First-principles data

Within r2SCAN+DMFT at 600 K with a fixed double counting, paramagnetic, CoRhBi (I-4m2) (double counting: fixed, bands: r2scan, kelvin: 600) is found to have a charge gap of the paramagnetic DMFT solution of 0.0 eV, a largest long-lived local moment of the paramagnet along a single axis from dynamical mean-field theory of 1.17 Bohr magnetons and a largest instantaneous local magnetic moment along one axis from DMFT of 1.68 Bohr magnetons.

Within HSE, Fe2ZrO5 (C2/c) is found to have a calculated lowest direct bandgap of 3.78 eV.

Within r²SCAN, Cu3ZnO4 (Fm-3m) is found to have a volume of 11.5 Å3/atom.

the Cs2Au3(100) surface (Immm) was studied in r²SCAN, where its electron work function equals 2.27 eV.

Within r2SCAN+U+rVV10, Cu2TiO4 (P2/m) is found to have a volume of 10.5 Å3/atom.

NaTl3Lu2Mn2Sc2S10 (P3m1) was studied in r²SCAN, where its volume equals 22.9 Å3/atom.

Within r²SCAN, Ti3NbGe2 (Pmc2_1) is found to have a magnetic moment per atom of 0.30 μB/atom.

NiSe4 (C2/m) was studied in r2SCAN+rVV10 (remark: the magnetic order is undecided), where its magnetic moment per atom equals 0.05 μB/atom.

MnRuAs (P-62m) was studied in r²SCAN, where its bulk modulus K equals 172 GPa.

Fe6Be6Al (R-3m) was studied in r²SCAN, where its formation energy equals -0.13 eV per atom.

Within r²SCAN, Ba5Mo3Tc2O15 (R-3m) is found to have a formation energy of -2.56 eV per atom.

La3YSc3AlO12 (P1) was studied in HSE, where its calculated lowest direct bandgap equals 6.01 eV.

Co2IrAl4 (I4/mmm) was studied in r²SCAN, where its volume equals 13.7 Å3/atom.

Within r²SCAN, RbAgSnBi2 (Pmc2_1) is found to have a formation energy of -0.12 eV per atom.

Sr3LaScN4 (P21/c) was studied in r²SCAN, where its calculated lowest direct bandgap equals 1.52 eV.

GeAs2Se5 (P-42_1m) (spin polarization neglected) was studied in r2SCAN+rVV10, where its calculated band gap equals 1.13 eV.